Simulation summary

## As1 Ba1 Br1 Mg1 (P4/nmm)
DFT-PBEsol results
c13: 22.94 GPa
c33: 47.05 GPa
c44: 15.43 GPa
ν (Hill average): 0.278
longitudinal wave velocity of the polycrystalline aggregate: 3.545 km/s
S-wave velocity of the polycrystalline material: 1.966 km/s

## Cd4 Mg1 S5 (I4̄m2)
DFT-r2SCAN results
c13: 54.72 GPa
c33: 72.82 GPa
c44: 26.84 GPa
ν (Hill average): 0.367
longitudinal wave velocity of the polycrystalline aggregate: 4.476 km/s
S-wave velocity of the polycrystalline material: 2.050 km/s

## Al4 P4 S1 Zn1 (R3m)
DFT-PBEsol results
c13: 46.38 GPa
c33: 160.5 GPa
c44: 38.26 GPa
ν (Hill average): 0.280
longitudinal wave velocity of the polycrystalline aggregate: 7.252 km/s
S-wave velocity of the polycrystalline material: 4.007 km/s

## S3 Se2 Te1 Zr3 (R3)
rVV10 results
c13: 10.81 GPa
c33: 39.13 GPa
c44: 9.47 GPa
ν (Hill average): 0.244

## Li1 Rb1 Te1 (P6̄m2)
DFT-PBEsol results
c13: 7.18 GPa
c33: 29.89 GPa
c44: 9.34 GPa
ν (Hill average): 0.235
longitudinal wave velocity of the polycrystalline aggregate: 3.091 km/s
S-wave velocity of the polycrystalline material: 1.819 km/s

## Hg1 Te6 Zn5 (P3m1)
DFT-PBEsol results
c13: 28.77 GPa
c33: 92.35 GPa
c44: 18.43 GPa
ν (Hill average): 0.306
longitudinal wave velocity of the polycrystalline aggregate: 3.531 km/s
S-wave velocity of the polycrystalline material: 1.868 km/s

## Ca3 S1 Se2 (P3̄m1)
DFT-PBEsol results
c13: 35.58 GPa
c33: 94.12 GPa
c44: 44.66 GPa
ν (Hill average): 0.226
longitudinal wave velocity of the polycrystalline aggregate: 5.432 km/s
S-wave velocity of the polycrystalline material: 3.233 km/s

## TiRu2Ni (P4/mmm)
DFT-PBEsol results
c13: 216.7 GPa
c33: 316.6 GPa
c44: 165.9 GPa
ν (Hill average): 0.304
longitudinal wave velocity of the polycrystalline aggregate: 6.423 km/s
S-wave velocity of the polycrystalline material: 3.408 km/s

## Ag1 O2 Sr1 (P4/mmm)
optPBE-vdW results
c13: 24.45 GPa
c33: 132.9 GPa
c44: 24.32 GPa
ν (Hill average): 0.284
longitudinal wave velocity of the polycrystalline aggregate: 5.065 km/s
S-wave velocity of the polycrystalline material: 2.781 km/s

## Ru1 Ti2 Zn1 (P4/mmm)
rev-vdW-DF2 results
c13: 124.7 GPa
c33: 189.6 GPa
c44: 81.48 GPa
ν (Hill average): 0.297
longitudinal wave velocity of the polycrystalline aggregate: 5.973 km/s
S-wave velocity of the polycrystalline material: 3.212 km/s

## TiHfIr2 (P4/mmm)
DFT-PBEsol results
c13: 179.9 GPa
c33: 385.9 GPa
c44: 78.98 GPa
free-carrier plasma energy averaged over all directions: 5.254 eV
ωp (basal plane): 5.076 eV
Drude plasma energy ħω_p along the c axis: 5.593 eV

## As1 La2 S1 (P4/mmm)
DFT-PBEsol results
c13: 22.25 GPa
c33: 198.0 GPa
c44: 28.13 GPa
ν (Hill average): 0.264
longitudinal wave velocity of the polycrystalline aggregate: 4.824 km/s
S-wave velocity of the polycrystalline material: 2.733 km/s

## Cs1 Na1 Se4 Y2 (P6̄m2)
DFT-PBEsol results
c13: 21.67 GPa
c33: 73.44 GPa
c44: 15.55 GPa
ν (Hill average): 0.275
longitudinal wave velocity of the polycrystalline aggregate: 3.773 km/s
S-wave velocity of the polycrystalline material: 2.103 km/s

## Au1 S2 Sc1 (R3̄m)
SG4 results
c13: 65.35 GPa
c33: 267.9 GPa
c44: 4.99 GPa
ν (Hill average): 0.393

## CdZnSi2P4 (I-4)
DFT-PBEsol results
c13: 67.65 GPa
c33: 125.2 GPa
c44: 61.71 GPa
ν (Hill average): 0.272
longitudinal wave velocity of the polycrystalline aggregate: 6.317 km/s
S-wave velocity of the polycrystalline material: 3.537 km/s

## Cd3 Se7 Zn4 (R3)
DFT-PBEsol results
c13: 38.56 GPa
c33: 100.6 GPa
c44: 19.11 GPa
ν (Hill average): 0.334
longitudinal wave velocity of the polycrystalline aggregate: 3.987 km/s
S-wave velocity of the polycrystalline material: 1.990 km/s

## BaTiWO6 (P312)
DFT-PBEsol results
c13: 53.53 GPa
c33: 100.7 GPa
c44: 30.83 GPa
ν (Hill average): 0.333
longitudinal wave velocity of the polycrystalline aggregate: 4.966 km/s
S-wave velocity of the polycrystalline material: 2.485 km/s

## NbCu (P63/mmc)
DFT-HSE06 results
c13: 121.1 GPa
c33: 246.3 GPa
c44: 65.14 GPa
ν (Hill average): 0.379
longitudinal wave velocity of the polycrystalline aggregate: 5.204 km/s
S-wave velocity of the polycrystalline material: 2.294 km/s

## Al4 As2 N1 P1 (P4̄m2)
DFT-PBEsol results
c13: 70.60 GPa
c33: 113.9 GPa
c44: 56.85 GPa
ν (Hill average): 0.282
empirically predicted hardness HV: 7.140 GPa
longitudinal wave velocity of the polycrystalline aggregate: 6.737 km/s

## S3 Sn2 Sr1 (P3̄m1)
DFT-PBEsol results
c13: 45.95 GPa
c33: 86.80 GPa
c44: 47.73 GPa
ν (Hill average): 0.272
longitudinal wave velocity of the polycrystalline aggregate: 4.654 km/s
S-wave velocity of the polycrystalline material: 2.605 km/s

## CdBe3Se3Te (R3m)
DFT-PBEsol results
c13: 36.05 GPa
c33: 113.6 GPa
c44: 28.68 GPa
ν (Hill average): 0.285
longitudinal wave velocity of the polycrystalline aggregate: 4.647 km/s
S-wave velocity of the polycrystalline material: 2.546 km/s

## Ba1 Ga2 Pt1 (R3̄m)
DFT-PBEsol results
c13: 33.70 GPa
c33: 87.88 GPa
c44: 24.17 GPa
free-carrier plasma energy averaged over all directions: 4.859 eV
ωp (basal plane): 5.624 eV
Drude plasma energy ħω_p along the c axis: 2.752 eV

## BeOsSi (I4mm)
DFT-PBEsol results
c13: 120.7 GPa
c33: 578.8 GPa
c44: 221.4 GPa
ν (Hill average): 0.186
longitudinal wave velocity of the polycrystalline aggregate: 6.841 km/s
S-wave velocity of the polycrystalline material: 4.251 km/s

## Co1 H6 Y1 (R3̄m)
rVV10 results
c13: 42.25 GPa
c33: 137.8 GPa
c44: 39.94 GPa
ν (Hill average): 0.245
longitudinal wave velocity of the polycrystalline aggregate: 5.960 km/s
S-wave velocity of the polycrystalline material: 3.465 km/s